diffusion of the pair of substitutional Al and a vacancy on Ta sites along the Σ13 (31-40) twin boundary in WC-type TaN by RPBE (remark: not checked against measurements; not relaxed in its magnetic state) -> point-defect segregation energy from bulk TaN (negative if exothermic) -1.80 eV